DFT results

Calculations on Ac5GeTe4 (I4/m) with r2SCAN+rVV10 yield an average volume per atom of 36.8 A^3/atom.

Calculations on β-Sr2SiO4 (P21/c) with DFT-r2SCAN yield a lattice thermal conductivity along the most conductive direction at 300 K (BTE, r2SCAN) of 2.35 W/m-K.

With phonons alone in r2SCAN, at 300 K, we obtain for W4Mo3 (I4/mmm) an electronic mean free path ℓ at T = 300 K calculated with r²SCAN of 14.8 nm.

Calculations on AlF3 (Pm-3m) with DFT-r2SCAN yield a modulus of elasticity in shear of 84 GPa and an elastic modulus of 210 GPa.